| compound | space group | case | functional | remark | result |
|---|---|---|---|---|---|
| ordered Zr0.5Ti0.5N | P-6m2 | (11-20) slab, 4.6-Å-thick slab | GGA-PBE | - | D(E) averaged from about 0.2 eV below to about 0.2 eV above EF 0.688 states/eV per atom |
| Ni3Fe | - | (111)-oriented film, about 10 Å thick, with platinum in place of the outermost nickel | revPBE | - | D(E) averaged from about 0.2 eV below to about 0.2 eV above EF 0.741 states/eV per atom; largest local magnetic moment (spin contribution) 3.055 μB |
| 1T'-molybdenum ditelluride | - | two-dimensional structure, thickness of 2 layers | r²SCAN | - | D(E) averaged from about 0.2 eV below to about 0.2 eV above EF 0.247 states/eV per atom |
| TiNbO4 | I-4m2 | (100) slab, 7.9-Å-thick slab | WC | doubtful | D(E) averaged from about 0.2 eV below to about 0.2 eV above EF 0.293 states/eV per atom |
| Li2Ga | Cmcm | (010) slab, 14.0-Å-thick slab | LDA | - | D(E) averaged from about 0.2 eV below to about 0.2 eV above EF 0.384 states/eV per atom |
| NbSe2 | P63/mmc | sheet, 2 layers | PBE+D3(BJ) | - | D(E) averaged from about 0.2 eV below to about 0.2 eV above EF 0.890 states/eV per atom |
| Cu3Au-type TiZn3 | - | (111) slab, 13.4-Å-thick slab | GGA-PBEsol | - | D(E) averaged from about 0.2 eV below to about 0.2 eV above EF 0.772 states/eV per atom |
| W4Cr | R-3m | (0001) slab, 13.5-Å-thick slab | GGA-PBE | - | D(E) averaged from about 0.2 eV below to about 0.2 eV above EF 0.710 states/eV per atom |